At the DD-PBE0 + transition-state theory with r2SCAN prefactors level, V_O in amorphous In-Ga-O (In:Ga = 1:2 at. ratio) (180-atom model no. 3) (remark: a learned potential made the glass; not checked against measurements; the highest saddle's energy is only estimated) shows a log10 of the defect diffusivity in cm²/s, charge +2, 100 °C of -14.9, a log10 of the defect diffusivity in cm²/s, charge +2, 200 °C of -11.8, a log10 of the defect diffusivity in cm²/s, charge +2, 300 °C of -9.9 and a log10 of the defect diffusivity in cm²/s, charge +2, 400 °C of -8.7.
At the HSE06 + transition-state theory with r2SCAN prefactors level, V_O in a-Ga2O3 (180-atom model no. 1) (remark: a learned potential made the glass; not checked against measurements; the highest saddle's energy is only estimated) shows a log10 of the defect diffusivity in cm²/s, charge +2, 100 °C of -27.9, a log10 of the defect diffusivity in cm²/s, charge +2, 200 °C of -22.1, a log10 of the defect diffusivity in cm²/s, charge +2, 300 °C of -18.3 and a log10 of the defect diffusivity in cm²/s, charge +2, 400 °C of -15.6.
According to r2SCAN + transition-state theory, V_O in amorphous Ga-Zn-O (Ga:Zn = 5:1 at. ratio) (174-atom model no. 8) (remark: a learned potential made the glass; not checked against measurements) has a log10 of the defect diffusivity in cm²/s, charge +2, 100 °C of -26.7, a log10 of the defect diffusivity in cm²/s, charge +2, 200 °C of -21.3, a log10 of the defect diffusivity in cm²/s, charge +2, 300 °C of -17.8 and a log10 of the defect diffusivity in cm²/s, charge +2, 400 °C of -15.4.
At the DD-PBE0 + transition-state theory with r2SCAN prefactors level, interstitial H in amorphous InGaZnO4 (168-atom sample no. 5) (remark: a learned potential made the glass; the activation energy is too high, to judge by measurements) shows a log₁₀(D / cm² s⁻¹) at 100 °C for E_F = E_CBM, including trapping at q = -1 of -22.0, a log₁₀(D / cm² s⁻¹) at 200 °C for E_F = E_CBM, including trapping at q = -1 of -17.8, a log₁₀(D / cm² s⁻¹) at 300 °C for E_F = E_CBM, including trapping at q = -1 of -15.0 and a log₁₀(D / cm² s⁻¹) at 400 °C for E_F = E_CBM, including trapping at q = -1 of -13.1.
At the r2SCAN + transition-state theory level, V_O in amorphous In-Ga-O (In:Ga = 1:1 at. ratio) (180-atom model no. 8) (remark: a learned potential made the glass; not checked against measurements) shows a log10 of the defect diffusivity in cm²/s, charge +2, 100 °C of -21.9, a log10 of the defect diffusivity in cm²/s, charge +2, 200 °C of -17.4, a log10 of the defect diffusivity in cm²/s, charge +2, 300 °C of -14.6 and a log10 of the defect diffusivity in cm²/s, charge +2, 400 °C of -12.7.
According to r2SCAN + transition-state theory, O-vacancy defect in a-In-Ga-Zn-O of metal composition In:Ga:Zn = 3:1:2 (atomic) (mean of the samples) (remark: a learned potential made the glass; not checked against measurements) has a log₁₀(D / cm² s⁻¹) at 100 °C for E_F = E_CBM, including trapping at q = 0 of -20.0, a log₁₀(D / cm² s⁻¹) at 200 °C for E_F = E_CBM, including trapping at q = 0 of -16.0, a log₁₀(D / cm² s⁻¹) at 300 °C for E_F = E_CBM, including trapping at q = 0 of -13.4 and a log₁₀(D / cm² s⁻¹) at 400 °C for E_F = E_CBM, including trapping at q = 0 of -11.6.
At the HSE06 + transition-state theory with r2SCAN prefactors level, O-vacancy defect in a-In-Ga-Zn-O of metal composition In:Ga:Zn = 3:1:1 (atomic) (168-atom model no. 2) (remark: a learned potential made the glass; not checked against measurements) shows a log10 of the defect diffusivity in cm²/s, charge +2, 100 °C of -23.5, a log10 of the defect diffusivity in cm²/s, charge +2, 200 °C of -18.8, a log10 of the defect diffusivity in cm²/s, charge +2, 300 °C of -15.8 and a log10 of the defect diffusivity in cm²/s, charge +2, 400 °C of -13.7.
At the HSE06 (relaxed in HSE06) + transition-state theory with r2SCAN prefactors level, V_O in amorphous Ga-Zn-O (Ga:Zn = 1:2 at. ratio) (156-atom model no. 4) (remark: a learned potential made the glass; not checked against measurements) shows a log₁₀(D / cm² s⁻¹) at 100 °C for E_F = E_CBM, including trapping at q = 0 of -28.3, a log₁₀(D / cm² s⁻¹) at 200 °C for E_F = E_CBM, including trapping at q = 0 of -22.2, a log₁₀(D / cm² s⁻¹) at 300 °C for E_F = E_CBM, including trapping at q = 0 of -18.3 and a log₁₀(D / cm² s⁻¹) at 400 °C for E_F = E_CBM, including trapping at q = 0 of -15.5.